hydroxylated (101) face of α-cristobalite SiO2 with 4.9 OH nm⁻² present as single silanols, band of the O-H stretch of weakly hydrogen-bonded OH bonded to Si (the lower in wavenumber of 2 such; one mode per cell) at the reacting site before the step O-H* + Hf(NEtMe)4 → O-Hf(NEtMe)3* + HNEtMe, in-plane cell area of 1.6 nm² by PBEsol (remark: not checked against measurements; rough, from few k-points) → absolute IR intensity A per cell (E ∥ surface, both directions summed) 540 km/mol